Simulation summary

Crystal & System & Method & Remark & Result \\
\hline
Mo self-diffusion along the Σ9 (221)[1-10] symmetric tilt grain boundary in bcc Mo & - & RPBE & the same calculation in r2SCAN missed its lab check & E$_m$(V_Mo) along [1$\bar{1}$0] 0.05 eV; E$_m$(V_Mo) along [11$\bar{4}$] 1.52 eV; energy barrier for migration of molybdenum self-interstitials parallel to [1$\bar{1}$0] 0.69 eV; energy barrier for migration of molybdenum self-interstitials parallel to [11$\bar{4}$] 1.42 eV \\
Mo self-diffusion along the coincidence interface of Mo(110) with TiN(001) & surface cell ratio 12:10, misorientation 26.2°, ε1 = -1.9% and ε2 = -4.1% in TiN & RPBE & the same calculation in r2SCAN missed its lab check; an idealized interface & E$_m$(V_Mo) along [$\bar{1}$11] 1.16 eV; E$_m$(V_Mo) along [1$\bar{1}$2] 1.53 eV; energy barrier for migration of molybdenum self-interstitials parallel to [$\bar{1}$11] 0.97 eV; energy barrier for migration of molybdenum self-interstitials parallel to [1$\bar{1}$2] 0.97 eV \\
Mo self-diffusion along the coincidence interface of Mo(110) with N-terminated WC-type TaN(0001) & surface cell ratio 15:14, misorientation 0.4°, ε1 = 1.4% and ε2 = -0.7% in TaN & RPBE & the same calculation in r2SCAN missed its lab check; an idealized interface & E$_m$(V_Mo) along [$\bar{1}$11] 2.14 eV; E$_m$(V_Mo) along [1$\bar{1}$2] 1.42 eV \\